Substitutional tin on the germanium site in Cr3Si-type GeV3 (1-in-8 replacement) was studied in DFT-HSE06, where its substitution energy equals 1.2 eV.